With r2SCAN+D3(BJ)-ATM, we obtain for Sn2Nb3Hf3 (space group R32) (superlattice period 1 + 1) an electronic density of states near the Fermi level (within about 0.4 eV) of 1.173 states/eV per atom.
Calculations on tin antimonide (space group Pmma) (superlattice period 1 + 1) with OFR2 yield an electronic density of states near the Fermi level (within about 0.4 eV) of 0.472 states/eV per atom.
Calculations on FeNbTa (space group Fmmm) with r²SCAN (remark: doubtful: the average over energy may be far from the value at the Fermi level itself, and can even change the other way) yield an electronic density of states near the Fermi level (within about 0.4 eV) of 1.089 states/eV per atom.
With optB88-vdW, we obtain for Zr3Ru2Ir (space group P4/mmm) an electronic density of states near the Fermi level (within about 0.4 eV) of 0.663 states/eV per atom.